DFT results

Calculations on Ge1 Si1 Sn2 [I$\bar{4}$2d] with HSEsol yield a calculated band gap of 0.76 eV.
Calculations on Y7WSi8O28 [P1] with hybrid DFT (HSE06) yield a calculated band gap of 3.23 eV.
With hybrid DFT (HSE06), we obtain for Al1 In1 P2 [P$\bar{4}$m2] a calculated band gap of 2.26 eV. In the lab, Al0.5In0.5P (alloy, F-43m) shows a smallest direct gap of 2.61 eV (film, 6e+17 carriers per cm³, p-type cladding layer in laser structure, photoreflectance).
Calculations on Na2CdSnS4 [I-4] with hybrid DFT (HSE06) yield a calculated band gap of 2.97 eV.